DFT-PBEsol run on La5N4Sb (space group C2/m), biaxial ε∥ = -0.5%, (010) plane finished: lattice constant a = 12.24 Å, lattice constant b = 3.695 Å, lattice constant c = 10.82 Å, density = 6.641 g/cm³, mean distance to the nearest neighbour = 2.540 Å, shortest distance from N to its first shell of neighbours = 2.389 Å